Compound, Symmetry, System, Theory, Remark, Result
LaAg2Zn3, P6/mmm, (11-21) surface, r2SCAN, -, surface energy 1.08 J/m²
Al9Co2, P21/c, -, r2SCAN, -, shear modulus 83 GPa; Young's modulus 201 GPa
RbSc3Te4, P63/mmc, -, r²SCAN+rVV10, -, density 5.19 g/cm³; energy above competing phases 37 meV/atom; cohesive energy 4.29 eV/atom; states at Fermi level 0.54 per eV per atom
AlGeTa, Fdd2, -, r2SCAN, -, net moment 0.00 μB per atom
Al2Ga3Nd3O14Sn, P321, (21-31) slab, r2SCAN, -, surface energy 1.39 J/m²
Ir3O8Ru, Immm, (0 1 0) slab, r2SCAN, -, work function 5.69 eV
BaLi2SiTe4, I-42m, -, r²SCAN's bands fitted to HSE06's (with spin-orbit coupling), -, "band gap of the bands used, in HSE06 with spin-orbit coupling 1.40 eV"
EuGeLi2Se4, I-42m, -, r2SCAN, without scattering by spins, lattice thermal conductivity along a at 300 K by the Boltzmann equation in r2SCAN 1.94 W/(m K); lattice thermal conductivity along b at 300 K by the Boltzmann equation in r2SCAN 1.94 W/(m K); lattice thermal conductivity along c at 300 K by the Boltzmann equation in r2SCAN 1.51 W/(m K); mean lattice thermal conductivity with one isotope of each element at 300 K by the Boltzmann equation in r2SCAN 1.84 W/(m K); lattice thermal conductivity in its best direction at 300 K by the Boltzmann equation in r2SCAN 1.94 W/(m K)
AgAs2Ga3Se2, P-4m2, -, HSE06, -, calculated band gap 0.91 eV
Ag2BeSiTe4, I-4, temperature: 300, PBEsol, -, lattice thermal conductivity in its best direction at 300 K by the Boltzmann equation in PBEsol 2.29 W/(m K); mean lattice thermal conductivity with one isotope of each element at 300 K by the Boltzmann equation in PBEsol 2.18 W/(m K); share of the heat-carrying phonons' scattering that is by four-phonon collisions at 300 K by the Boltzmann equation in PBEsol 21.3 %; free path beyond which half of the heat is carried at 300 K by the Boltzmann equation in PBEsol 61.9 nm; lattice thermal conductivity along a at 300 K by the Boltzmann equation in PBEsol 2.29 W/(m K); lattice thermal conductivity along b at 300 K by the Boltzmann equation in PBEsol 2.29 W/(m K)
V3Zn, Pm-3n, (1 1 1) slab, r2SCAN, -, surface energy 2.35 J/m²
GeI2Y2, R-3m, -, HSE06, -, calculated band gap 0.59 eV
InS3Si, P1, -, "an independent-particle absorption spectrum (r²SCAN+rVV10, shifted to HSE06's gap)", -, calculated height of the onset of absorption above the band gap 0.07 eV; birefringence at 589 nm 0.073; refractive index at 589 nm 2.54
NSnY3, Pm-3m, -, G0W0 from r²SCAN, -, lifetime of electrons at 2 eV by G0W0 2.67 fs; inelastic mean free path of electrons at 2 eV by G0W0 1.2 nm; inelastic mean free path of electrons at 5 eV by G0W0 0.4 nm; lifetime of holes at 2 eV by G0W0 8.5 fs; inelastic mean free path of holes at 2 eV by G0W0 2.2 nm
1T-Se2Zr, P-3m1, -, r²SCAN+rVV10, -, lattice thermal conductivity along a at 300 K by the Boltzmann equation in r2SCAN 11.01 W/(m K); lattice thermal conductivity along b at 300 K by the Boltzmann equation in r2SCAN 11.01 W/(m K); lattice thermal conductivity along c at 300 K by the Boltzmann equation in r2SCAN 2.22 W/(m K); free path beyond which half of the heat is carried at 300 K by the Boltzmann equation in r2SCAN 52.6 nm; mean lattice thermal conductivity with one isotope of each element at 300 K by the Boltzmann equation in r2SCAN 8.22 W/(m K); share of the heat-carrying phonons' scattering that is by four-phonon collisions at 300 K by the Boltzmann equation in r2SCAN 6.0 %
O4SrY2, Pnma, "temperature: 300, mass of: Sr, mass: 9.0", "Boltzmann equation in the hybrid HSE06, with Sr's mass set to 9", -, "share of the lattice thermal conductivity that is tunnelling between modes at 300 K by the Boltzmann equation in HSE06, with one element's mass changed 9.49 %; share of the heat-carrying phonons' scattering that is by four-phonon collisions at 300 K by the Boltzmann equation in HSE06, with one element's mass changed 10.9 %; free path beyond which half of the heat is carried at 300 K by the Boltzmann equation in HSE06, with one element's mass changed 17.1 nm; lattice thermal conductivity along a at 300 K by the Boltzmann equation in HSE06, with one element's mass changed 3.36 W/(m K); lattice thermal conductivity along b at 300 K by the Boltzmann equation in HSE06, with one element's mass changed 9.04 W/(m K); lattice thermal conductivity along c at 300 K by the Boltzmann equation in HSE06, with one element's mass changed 3.19 W/(m K)"